{"formula": "rhombohedral Hf2Ta2N3", "sg": "R-3m", "case": "no spin", "xc": "r2SCAN", "bulk modulus [GPa]": 286}
{"formula": "rhombohedral CsZn2(BO3)Cl2", "sg": "R32", "xc": "r2SCAN+rVV10", "bulk modulus [GPa]": 38}
{"formula": "orthorhombic SmRhIn2", "sg": "Cmcm", "xc": "PBE", "bulk modulus [GPa]": 85}
{"formula": "Pd2HfGa", "sg": "Fm-3m", "xc": "PBE", "bulk modulus [GPa]": 153}